First-principles data

1. tetragonal Al2BaNiZn (I4mm): r²SCAN (remark: without LO-TO splitting) highest-frequency Γ mode without LO–TO splitting 282 cm-1
2. orthorhombic CoNb2Si2 (Immm): GGA-PBEsol (remark: without LO-TO splitting) highest-frequency Γ mode without LO–TO splitting 490 cm-1
3. Cs3RbLi2P2 (Pm): r²SCAN (remark: without LO-TO splitting) highest-frequency Γ mode without LO–TO splitting 507 cm-1
4. orthorhombic CoNi4Pd (Cmmm), +1.5% (001) biaxial strain: r²SCAN (remark: without LO-TO splitting) highest-frequency Γ mode without LO–TO splitting 273 cm-1
5. monoclinic ordered PtSi0.75Ge0.25 (Pm), -1% uniaxial deformation along [001]: GGA-PBEsol (remark: without LO-TO splitting) highest-frequency Γ mode without LO–TO splitting 400 cm-1
6. rhombohedral S7SeSn3Ti (R3m): PET-OMat-S (machine-learned potential) (remark: without LO-TO splitting) highest-frequency Γ mode without LO–TO splitting 313 cm-1
7. orthorhombic ordered Ge0.25Sn0.625Si0.125 (Cmm2), -3% (001) biaxial strain: GGA-PBEsol (remark: without LO-TO splitting) highest-frequency Γ mode without LO–TO splitting 352 cm-1
8. tetragonal ordered Cd0.75Zn0.25Te (I-42m): GGA-PBEsol (remark: without LO-TO splitting) highest-frequency Γ mode without LO–TO splitting 174 cm-1
9. trigonal Bi3SSb2 (P-3m1): PET-MAD-S 1.6 (machine-learned potential) (remark: without LO-TO splitting) highest-frequency Γ mode without LO–TO splitting 171 cm-1
10. rhombohedral La2O6PbSn (R3): GGA-PBEsol (remark: without LO-TO splitting) highest-frequency Γ mode without LO–TO splitting 554 cm-1
11. hexagonal AsBe2Cs2P (P-6m2): GGA-PBEsol (remark: without LO-TO splitting) highest-frequency Γ mode without LO–TO splitting 566 cm-1
12. hexagonal Al3Pd2PtZr3 (P-62m): SevenNet-0 (machine-learned potential) (remark: without LO-TO splitting) highest-frequency Γ mode without LO–TO splitting 295 cm-1
13. trigonal Ga3PSb2 (P3m1): PET-OMat-S+D3(BJ) (machine-learned potential) (remark: without LO-TO splitting) highest-frequency Γ mode without LO–TO splitting 346 cm-1
14. tetragonal InY2Zn (P4/mmm): r²SCAN (remark: without LO-TO splitting) highest-frequency Γ mode without LO–TO splitting 156 cm-1
15. cubic HfPbPd (F-43m): PET-OMat-S (machine-learned potential) (remark: without LO-TO splitting) highest-frequency Γ mode without LO–TO splitting 164 cm-1
16. trigonal O8Re2W (P-3m1): rVV10 (remark: without LO-TO splitting) highest-frequency Γ mode without LO–TO splitting 894 cm-1